According to r²SCAN, CdSr$_{2}$O$_{3}$ (P$\bar{3}$m1) has a Hill shear modulus of 47.21 GPa, an E$_{Hill}$ of 123.6 GPa, a C$_{11}$ of 172.7 GPa, a C$_{12}$ of 84.29 GPa and a C$_{13}$ of 70.80 GPa.
At the r²SCAN level, tantalum monosulfide (I4$_{1}$md) (remark: without LO-TO splitting) shows a highest phonon wavenumber at q = 0 (without LO–TO splitting) of 392 1/cm.
According to GGA-PBEsol, ordered CaMg$_{1.5}$Zn$_{0.5}$ (R$\bar{3}$m) has a ρ(300 K) of 16.0 micro-ohm cm.
At the r²SCAN level, Zn$_{2}$Ca$_{2}$AsS$_{2}$Cl (Imm2) (remark: without LO-TO splitting) shows a highest phonon wavenumber at q = 0 (without LO–TO splitting) of 426 1/cm.